DFT results

Within PBEsol, an ordered alloy with Bi on 1 of 16 Cu sites in copper (Fm-3m, #225) (neutral Cu15Bi cell of space group Im-3m, uniaxial tension along [110], other stress components relaxed) (remark: not checked against measurements; earlier instabilities weren't tested) is found to have an ideal tensile strength (first maximum of the true stress) of 3.64 GPa, an engineering tensile strain at peak stress of 6.8 % and a Δσ_ideal/σ_ideal(pure host) of -35.9 %.
Within r2SCAN+rVV10, tungsten disulphide (P6_3/mmc, #194) (2H polytype, [2-1-10] uniaxial tension, all other stress components zero) (remark: this method missed its lab check; the structure may change to another form before the highest stress) is found to have an ideal tensile strength (first maximum of the true stress) of 21.5 GPa and a σ_ideal/E of 0.089.
pentatitanium trisilicide (P6_3/mcm, #193) (Mn5Si3 prototype, [0001] tensile loading, all other stresses zero) was studied in PBEsol (remark: the same calculation in r2SCAN missed its lab check; in r2SCAN an instability sets in before the peak), where its ideal tensile strength (first maximum of the true stress) equals 26.1 GPa.
Within RPBE, CuAl2 (I4/mcm) (C16 structure, in tension along [001], other stresses relaxed) (remark: the same calculation in r2SCAN missed its lab check; the functionals may not fail in the same way) is found to have an ideal tensile strength (first maximum of the true stress) of 7.42 GPa.
Within RPBE, cobalt (P6_3/mmc, #194) ([2-1-13] tensile deformation with full transverse and shear relaxation) (remark: the same calculation in PBEsol missed its lab check; in PBEsol an instability sets in before the peak) is found to have an ideal tensile strength (first maximum of the true stress) of 15.5 GPa.
perfect-lattice fcc Ir (uniaxially strained normal to (112) at 0 K, clamped laterally, no shear deformation, smallest cell, slip suppressed by construction) was studied in r²SCAN (remark: not checked against measurements), where its ideal strength in tension, taken as the highest normal stress equals 50.7 GPa.
elemental silver (Fm-3m, #225) ([111] tensile deformation with full transverse and shear relaxation) was studied in r²SCAN (remark: this method missed its lab check; in r2SCAN an instability sets in before the peak), where its ideal tensile strength (first maximum of the true stress) equals 12.4 GPa and its σ_ideal/E equals 0.113.
NbN (Fm-3m) (in tension along [211], other stresses relaxed) was studied in PBEsol (remark: the same calculation in r2SCAN missed its lab check; in r2SCAN the structure is unstable, or nearly so, even before it's strained; earlier instabilities weren't tested), where its ideal tensile strength (first maximum of the true stress) equals 41.2 GPa.
Within PBEsol, rhodium silicide (P2_13, #198) (B20 structure, uniaxial tension along [111]) (remark: the same calculation in r2SCAN missed its lab check) is found to have an ideal tensile strength (first maximum of the true stress) of 20.8 GPa.
Within PBEsol, cadmium(II) sulfide (P6_3mc, #186) (WZ, [2-1-10] tension, other σij = 0) (remark: the same calculation in r2SCAN missed its lab check) is found to have an ideal tensile strength (first maximum of the true stress) of 6.35 GPa.
cadmium telluride (F-43m, #216) ([211] tensile deformation with full transverse and shear relaxation) was studied in PBEsol (remark: the same calculation in r2SCAN missed its lab check), where its ideal tensile strength (first maximum of the true stress) equals 6.72 GPa.
vanadium trialuminide (I4/mmm, #139) (D0₂₂-type, tensile strain along [001] with all other stress components relaxed) was studied in PBEsol (remark: the same calculation in r2SCAN missed its lab check; in r2SCAN an instability sets in before the peak), where its ideal tensile strength (first maximum of the true stress) equals 31.0 GPa.